Calculations on TaNb3P2N2 (Cm) with DFT (PBEsol) yield an enthalpy of formation of -0.94 eV per atom.

With DFT-LDA, we obtain for Cr1 O4 Sr1 (I4_1/amd, No. 141) (remark: doubtful: it includes the strain energy of another functional's geometry) an enthalpy of formation of -2.86 eV per atom. In experiments on Cr1 O4 Sr1 (monoclinic, P21/c), the formation enthalpy is -1435 kJ/mol.